Simulation summary

According to PBE, Sc4GaN5 [I4/mmm] has a cell volume per atom of 11.3 Å3/atom.
At the vdW-DF2 level, Li2TlAl [Fm-3m] shows a cell volume per atom of 20.7 Å3/atom.